Q: What does PBE give for CaSe₂ (Pa-3)?
A: The calculated band gap E_g is 2.02 eV.

Q: What does HSE06 give for NaPrSnO₄ (Pmc2₁) (remark: 4f levels left out)?
A: The calculated band gap E_g is 4.12 eV.

Task: estimate the PBEsol result for Zr₅Sb₃P (P6₃/mcm).
Answer: calculated band gap E_g 0.00 eV

Task: estimate the HSE06 result for ZnPtO2 (P42/mmc).
Answer: calculated band gap E_g 1.78 eV